Computed values

Compound, Symmetry, Functional, Shortest B–neighbor distance in the first coordination shell [angstrom], Maximum first-shell B–neighbour separation r_max [angstrom]
Ge2H12B2N2, P21/c, r2SCAN+rVV10, 1.217, 1.219
Fe4B3, C2/c, PBEsol, 1.816, 2.344
BF2, P21/c, HSE06+D3, 1.320, 1.328